DFT results

formula & space group & system & functional & remark & result \\
\hline
(111)-oriented SrF$_2$ surface & - & reaction Sr(CH3)* + F* → Sr vacancy + SrF(CH3)(g) at a top Sr atom (originally bonded to 7 F), cell area 1.29 nm² & rev-vdW-DF2//r2SCAN+rVV10 & not checked against measurements & desorption energy (E$_{des}$) of the etch product 5.77 eV \\
gaseous GeMe3(hmds) & - & hmds: bis(trimethylsilyl)amido & PBE0-D3(BJ) & - & Ge-C bond distance, center to ligand 1.951 Å; Ge-N bond distance, center to ligand 1.870 Å; IAO partial charge of the central Ge atom 1.10 e; q$_{Bader}$(Ge), central atom 1.75 e \\
reaction Mo((CH3)3CN)2(N(CH3)2)2* → Mo((CH3)3CN)2(CH3NCH2)(N(CH3)2)* + H* on Mo(110) precovered with 11.4 Si per nm² & - & A = 1.75 nm² & harmonic transition-state theory on optB88-vdW//rev-vdW-DF2 & the same calculation in rev-vdW-DF2 missed its lab check on clean surfaces' barriers; the surface itself rearranges; the barrier may be too high, as the path starts above the reactants' lowest state; may be too fast, as any rise to the separated fragments isn't counted & log10 of the forward rate coefficient in s⁻¹ at 200 °C 3.0; log10 of the forward rate coefficient in s⁻¹ at 300 °C 4.9; log10 of the forward rate coefficient in s⁻¹ at 400 °C 6.2 \\
B-doped wurtzite AlN with B on 12.5% of cation sites & - & fully relaxed, single Al$_{42}$B$_6$N$_{48}$ SQS & LDA & not checked against measurements & a-axis lattice constant 3.023 Å; c-axis length 4.847 Å \\
platinum dialuminide (PtAl$_2$) & Fm$\bar{3}$m & Cl incorporated on the Pt sublattice & PBEsol & not checked against measurements & relative formation energy of Cl (most stable site = 0) under extreme Pt-rich conditions, at which a native defect forms at no energy cost 0.00 eV; relative formation energy of Cl (most stable site = 0) under extreme Al-rich conditions, at which a native defect forms at no energy cost 0.00 eV; formation energy above that of the most favorable Cl site, for chemical potentials at the middle of their allowed range 0.00 eV \\
bixbyite In$_2$O$_3$ & Ia$\bar{3}$ & phosphorus incorporated on the indium sublattice (PIn), C2-symmetric defect with net charge +2 & HSE06 at r2SCAN's lattice & - & mean P–O distance (defect P to 4 O neighbours) 1.568 Å \\
tetragonal O2 Zr1 & P4$_2$/nmc & silver incorporated on the zirconium sublattice (AgZr) & r2SCAN with HSE06 band edges & less sure for a partly filled d or f shell; a charge may not be stable; the host's gap may be too narrow & (0/+) charge transition level above the VBM 1.45 eV; (0/+) charge transition level below the CBM 4.26 eV; (-/0) charge transition level above the VBM 1.56 eV; (-/0) charge transition level below the CBM 4.15 eV \\
H interstitial near the amorphous HfO$_2$/amorphous InGaZn$_4$O$_7$ interface & - & site in a-InGaZn$_4$O$_7$ at 1.6 Å from interface no. 2, bound to 1 O in the +1 state and to 1 Hf plus 2 Zn in the -1 state & HSE06 & one site in one model; one charge is only metastable; its depth differs with its charge; this method missed its lab check; includes rebonding & configuration coordinate displacement ΔQ for the +1/-1 transition 11.8 amu^½ Å \\
(111)-oriented CaF$_2$ surface & - & reaction Ca* + 2 F* + 2 Sn(acac)2(g) → Ca vacancy + Ca(acac)2(g) + 2 SnF(acac)(g) at a top Ca atom (originally bonded to 7 F), cell area 1.52 nm² & rev-vdW-DF2//r2SCAN+rVV10 & r2SCAN+rVV10 missed its lab check on which materials etch & energy of the overall reaction per atom removed 4.40 eV \\
a-InGaZnO$_4$ at a low density of 5.53 g/cm³ & - & Zn atom (bonded to 4 O; 3.38 Å from the defect) at an O vacancy holding one H (charge -1; as H on metal; the missing O was bonded to 1 In and 2 Ga; nearest metals Ga at 1.6 Å, In at 2.3 Å, Ga at 2.6 Å, Zn at 3.5 Å and Ga at 3.5 Å) & HSE06 on r2SCAN geometries & such values missed their lab check; a learned potential made the glass; metals trap two of the electrons, and in HSE06 such forms are almost never as stable as charge +1; includes a lasting rearrangement of the glass & zinc-67 quadrupolar coupling C_Q -16.5 MHz \\
inward diffusion of H at the Al/Sc-terminated Al3Sc(111) surface & - & the most weakly bound atom of an adsorbed layer of 10.3 H atoms/nm² (9 per cell), with the others left on the surface, from its most stable site on the surface to that up to 2.15 Å deep, no tunneling & BEEF-vdW + harmonic transition-state theory on rescaled rev-vdW-DF2 geometries and vibrations & not checked against measurements; the saddle leads to a state with another adatom moved & log10 k (k in s⁻¹) at 200 °C 6.2; log10 k (k in s⁻¹) at 300 °C 7.4; log10 k (k in s⁻¹) at 400 °C 8.3 \\
amorphous HfO$_2$ with 6.7×10¹⁴ OH/cm² & - & reaction O-H* + HfCp(NMe2)3 → O-Hf(C5H5)(NMe2)2* + HNMe2 (HfCp(NMe2)3 = (cyclopentadienyl)tris(dimethylamido)hafnium) at a full inhibitor layer of aniline (bound by aniline + OH* → C6H6N* + H2O; 4.2 per nm²), less one molecule per cell,, supercell area of 1.19 nm² & HSE06-D3(BJ)//r2SCAN+rVV10 & not checked against measurements; a surface atom is drawn up, over an unknown barrier; one patch of a glass that a learned potential made & reaction energy before product desorption, relative to the separated reactants 0.24 eV; overall energy change of reaction from isolated reactants to isolated products 0.26 eV \\
isolated neutral Fe–Rb atom pair & - & putative electronic ground state & scalar-relativistic r2SCAN & - & HOMO energy at 0.25 Å -2.82 eV; HOMO energy at 0.3 Å -3.68 eV; HOMO energy at 0.35 Å -4.57 eV; HOMO energy at 0.4 Å -4.65 eV; HOMO energy at 0.45 Å -4.78 eV; HOMO energy at 0.5 Å -3.95 eV \\
wurtzite AlN with Zn on 4.17% of the cation sites and Ti on 4.17% of the cation sites & - & stress-free, one quasi-random Al44Zn2Ti2N48 cell, single domain & PBEsol & not checked against measurements & elastic constant C$_{11}$ 362 GPa; elastic constant C$_{12}$ 138 GPa; elastic constant C$_{13}$ 111 GPa; elastic constant C$_{33}$ 332 GPa; elastic constant C$_{44}$ 105 GPa \\
amorphous HfO$_2$ film on amorphous Al$_2$O$_3$ & - & Hf atom (bonded to 5 O at 2.02 to 2.46 Å and 1 Hf at 3.43 Å; 1.7 Å from the defect's centre; 4.4 Å into the amorphous HfO2 from the interface) at an O vacancy (charge 0; 3.1 Å into the amorphous HfO2 from the interface) in a stack & r2SCAN ΔSCF on HSE06 geometries & atoms' shifts narrowly missed their lab check; one small model of the interface; the frozen core made Hf's shifts 21% too large in test molecules & XPS binding-energy shift of Hf 4f from the same atom's defect-free value -0.42 eV \\
interstitial H in amorphous In-Ga oxide (In:Ga = 1:5) & - & Fermi level at the conduction band minimum, against ½H2 & HISS & a learned potential made the glass; the activation energy is too high, to judge by measurements & standard deviation over samples of the lowest formation energy plus long-range migration barrier, charge +1 0.08 eV \\